| crystal | space group | case | method | remark | result |
|---|---|---|---|---|---|
| RbAgIn2Zr2F16 | P-1 | - | r2SCAN | - | self-trapping energy of the hole polaron 1.24 eV; single-particle level of the hole polaron measured from the VBM 2.52 eV |
| In8As6Te3 | Cm, no. 8 | - | r2SCAN+rVV10 | - | mean atomic volume 30.2 A^3/atom |
| LaTaON2 | Pna21, no. 33 | (001) facet | r2SCAN | may be polar | surface energy 1.58 J m⁻² |
| Hg(NO3)2 | Ccce, no. 68 | (010) facet | r2SCAN+D4 | - | surface energy 0.12 J m⁻² |
| MgB4 | Pnma, no. 62 | - | r2SCAN+rVV10 | - | elongation of the crystal's equilibrium form 1; equilibrium morphology flatness 1.24; relative area of the most exposed facet family in the Wulff construction 31 %; surface energy weighted by Wulff facet area fractions 2.31 J m⁻²; energy of formation for a particle 5 nanometres in size -0.018 eV per atom; equilibrium morphology sphericity 0.95 |
| Ga2SiTe | I-42d, no. 122 | - | r2SCAN+rVV10 | - | computed E_gap 1.04 eV |
| YGaTe | P-3m1, no. 164 | - | r2SCAN | - | formation energy from the elements -1.01 eV per atom |
| Li20Al4H7F25 | Cm, no. 8 | - | r2SCAN | - | D_calc 2.30 g/cm^3; signed distance to the hull of all other phases (positive above) 58 meV per atom; cohesive energy (E_coh) 4.19 eV per atom |
| α-GaGeTe | - | - | r2SCAN+rVV10 | - | mean atomic volume 27.7 A^3/atom |
| full-Heusler Fe2TaAl | Fm-3m, no. 225 | (110) facet, no spin | r2SCAN | - | surface energy 3.25 J m⁻² |
| P2Te3O14 | R-3m, no. 166 | - | r2SCAN+D4 | - | formation energy from the elements -1.40 eV per atom |
| TiNb2O6 | P42/mnm, no. 136 | (110) facet | r2SCAN | - | r2SCAN molecular adsorption energy of NH3 -1.19 eV |